{"formula": "orthorhombic B₄MoNbTa₂", "sg": "Amm2", "xc": "MS-PBEl", "formation energy [eV per atom]": -0.72}
{"formula": "orthorhombic Ca₂IrN₂Pt", "sg": "Pmmm", "xc": "LDA", "formation energy [eV per atom]": -0.90}
{"formula": "tetragonal Mo₅Sb₂Ti", "sg": "P4̄m2", "xc": "SG4", "formation energy [eV per atom]": -0.16}
{"formula": "monoclinic ordered Na₀.₅Rb₀.₅BiO₂", "sg": "C2", "xc": "r2SCAN", "formation energy [eV per atom]": -1.43}
{"formula": "Ac4Se3SBr4", "sg": "I-42m", "xc": "PBEsol", "formation energy [eV per atom]": -2.14}
{"formula": "orthorhombic ordered Mg₀.₅Zn₀.₅S", "sg": "Pna2₁", "xc": "LDA", "formation energy [eV per atom]": -1.20}
{"formula": "tetragonal AlSnZr₂", "sg": "I4/mmm", "xc": "PBEsol", "formation energy [eV per atom]": -0.50}
{"formula": "tetragonal ordered Sr₀.₈Ca₀.₂O", "sg": "I4/m", "xc": "LDA", "formation energy [eV per atom]": -3.10}
{"formula": "hexagonal Al₃Nb", "sg": "P6₃/mmc", "xc": "LDA", "remark": "doubtful: it includes the strain energy of another functional's geometry", "formation energy [eV per atom]": -0.24, "experiment": "Al3Nb (I4/mmm): formation enthalpy = -28.4 kcal/mol, or -0.308 eV/atom (298 K)"}
{"formula": "rhombohedral HgIn₄P₄Se", "sg": "R3m", "xc": "r2SCAN", "formation energy [eV per atom]": -0.36}
{"formula": "rhombohedral AsMgSbSn", "sg": "R3m", "xc": "TM", "formation energy [eV per atom]": -0.20}
{"formula": "Hf3B4", "sg": "Immm", "xc": "LAK", "remark": "doubtful: it includes the strain energy of another functional's geometry", "formation energy [eV per atom]": -0.87}
{"formula": "tetragonal CaNPt", "sg": "P4₂/mmc", "xc": "HSE06", "formation energy [eV per atom]": -0.68}
{"formula": "tetragonal N₂OZr₂", "sg": "I4/mmm", "xc": "LDA", "formation energy [eV per atom]": -2.43}
{"formula": "tetragonal HI₂Rb", "sg": "I4/mcm", "xc": "SevenNet-0 (machine-learned potential)", "formation energy [eV per atom]": -0.85}
{"formula": "orthorhombic AlTi", "sg": "Pnma", "xc": "PBEsol", "formation energy [eV per atom]": -0.39, "experiment": "AlTi (P4/mmm): formation enthalpy = -17.4 kcal/mol (298 K)"}
{"formula": "orthorhombic ordered Zn₀.₂₅Cd₀.₇₅S₀.₂₅Se₀.₅Te₀.₂₅", "sg": "Amm2", "xc": "r2SCAN", "formation energy [eV per atom]": -0.67}
{"formula": "orthorhombic K₂Pd₃Se₄", "sg": "Fmmm", "xc": "PBEsol", "formation energy [eV per atom]": -0.69}
{"formula": "monoclinic SSe₂Sn₆Te₃", "sg": "C2", "xc": "HSE06", "remark": "doubtful: the cell isn't fully relaxed", "formation energy [eV per atom]": -0.31}
{"formula": "Pd5AuAg2", "sg": "P2/m", "xc": "PET-OMat-S (machine-learned potential)", "formation energy [eV per atom]": -0.06}
{"formula": "monoclinic Mn₂W", "sg": "C2/m", "xc": "LDA", "remark": "doubtful: it includes the strain energy of another functional's geometry", "formation energy [eV per atom]": 0.17}
{"formula": "orthorhombic Cd₂InLiSe₂Te₂", "sg": "Fmm2", "xc": "HSE06", "formation energy [eV per atom]": -0.78}
{"formula": "cubic AgCsF₆FrGa", "sg": "F4̄3m", "xc": "PBEsol+SOC", "remark": "doubtful: it includes the strain energy of another functional's geometry", "formation energy [eV per atom]": -2.42}
{"formula": "Zr2ZnN", "sg": "R-3m", "xc": "vdW-DF-C09", "formation energy [eV per atom]": -1.25}
{"formula": "tetragonal InRu₃V₂", "sg": "P4/mmm", "xc": "PBEsol", "formation energy [eV per atom]": -0.23}
{"formula": "tetragonal Hg₂In₃Li₃Te₈", "sg": "P4̄", "xc": "AM05", "remark": "doubtful: it includes the strain energy of another functional's geometry", "formation energy [eV per atom]": -0.51}
{"formula": "cubic IrRu", "sg": "Pm3̄m", "xc": "vdW-DF2", "remark": "doubtful", "formation energy [eV per atom]": 0.49}
{"formula": "tetragonal BeCdTe₄Zn₂", "sg": "P4̄2m", "xc": "MACE-MPA-0 (machine-learned potential)", "formation energy [eV per atom]": -0.43}
{"formula": "rhombohedral Hg₂Pb₃SSe₄", "sg": "R3m", "xc": "PBEsol", "formation energy [eV per atom]": -0.25}
{"formula": "monoclinic Ca₃Cd₂Pt₄Y", "sg": "C2", "xc": "r2SCAN", "formation energy [eV per atom]": -0.94}
{"formula": "CsRb3H4Se4", "sg": "P1", "xc": "AM05", "formation energy [eV per atom]": -0.82}
{"formula": "tetragonal Al₂PtTi", "sg": "P4/mmm", "xc": "LAK", "formation energy [eV per atom]": -0.74}